Calculated properties

We ran DFT (r2SCAN) on RbKAu2SeS [Amm2] (+0.5% biaxial strain in the (001) plane) and found that its energy relative to the unstrained cell is 0.130 meV/atom and its mean in-plane stress, positive in tension is 0.137 GPa. We ran MS1 on delafossite LaCuO2 [R-3m] (+3% uniaxial strain along [11-20], other dimensions held) and found that its energy relative to the unstrained cell is 6.995 meV/atom and its uniaxial stress, positive in tension is 4.311 GPa.